First-principles data

DFT-HSE06 predicts that Li2GaBO4 in No. 82 has a calculated band gap of 6.58 eV. DFT-PBE predicts that VNiAs in No. 62 has a calculated band gap of 0.00 eV. DFT-HSE06 gives TlSe-type KInS2 in No. 140 a calculated band gap of 3.27 eV. DFT-HSE06 gives CuBO2 delafossite a calculated band gap of 2.97 eV. r²SCAN+U gives Ba3MoTc2O9 in No. 123 a calculated band gap of 0.00 eV. DFT-r2SCAN gives Ir2HfSi in P63/mmc a calculated band gap of 0.00 eV. r²SCAN+U+rVV10 gives Na2Mn5Cl12 in No. 12 a calculated band gap of 4.01 eV. DFT-HSE06 gives Tl2CaO2 in No. 164 a calculated band gap of 2.46 eV. DFT-HSE06 predicts that Th2SnSe5 in No. 38 has a calculated band gap of 0.00 eV. DFT-r2SCAN predicts that LaGdC4 in No. 65 has a calculated band gap of 0.00 eV. DD-r²SCANH with spin-orbit coupling gives Cs3AcV2O8 in No. 164 a calculated band gap of 6.68 eV. DFT-HSE06 predicts that Na3PO4 in No. 218 has a calculated band gap of 5.68 eV. r²SCAN+rVV10 predicts that NiCrO3 in R3c has a calculated band gap of 0.00 eV. DFT-HSE06 gives LiSnTeI in No. 123 a calculated band gap of 0.45 eV. DFT-HSE06 predicts that CaNbO2N in No. 24 has a calculated band gap of 1.76 eV. Experimentally, CaNbO2N (perovskite, Pnma) has a band gap of 2.0 eV. DFT-HSE06 predicts that HgPt3O6 in Cmmm has a calculated band gap of 1.13 eV.